Task: estimate the rev-vdW-DF2 result for the H-transfer step from adsorbed CCHCHCHCCH2CH2CHO to the Rh(111) surface, CCHCHCHCCH2CH2CHO* → CCHCHCHCCH2CH2CO* + H*.
Answer: d_TS(C-H), breaking bond 1.50 Å, ν‡ (magnitude of the imaginary frequency, fixed slab) 605 cm^-1, q_Bader(ads) at the TS -0.85 e and ZPE difference between transition state and initial state -0.14 eV